Computed values

At the r²SCAN+U level, a (2 0 1) slab of TiO2 (C2/m, #12) (on: anion) shows an adsorption energy of H on an anion of -0.28 eV.
At the r²SCAN+U level, a (0 1 0) slab of WCuO4 (Cmmm, #65) (on: anion) shows an adsorption energy of H on an anion of -0.20 eV.